Calculated properties

Within r²SCAN+rVV10, a shorted capacitor of wurtzite Al0.67Sc0.33N (0001) between Ti-ended TiN(111) electrodes (8 cation planes thick, ordered alloy with zigzag chains of the rarer cation, rock-salt TiN strained to fit the film, abrupt single-domain model, with Pt in place of the metal of the electrode's first plane at its top interface, polarized away from the top interface, at the interface that the polarization points away from) (remark: not checked against measurements; the electrode is strained by up to 5.6%; an electrode reconstructed) is found to have an areal density of contacts from the film's N to the electrode's Pt of 14.5 per nm², a shortest length of contacts from the film's N to the electrode's Pt of 2.09 Å, a mean length of contacts from the film's N to the electrode's Pt of 2.19 Å, an areal density of contacts from the film's Sc to the electrode's Pt of 14.5 per nm², a shortest length of contacts from the film's Sc to the electrode's Pt of 2.63 Å and a mean length of contacts from the film's Sc to the electrode's Pt of 3.16 Å.